Task: estimate the B3LYP-D3(BJ) result for HF/TFA (120 °C, 5000 Pa) (remark: the pressure is the additive's, beside 1,000 Pa of HF).
Answer: energy of the helper-mediated transition state (TS) on nitride -0.46 eV and TS energy of the additive-assisted pathway on oxide 0.26 eV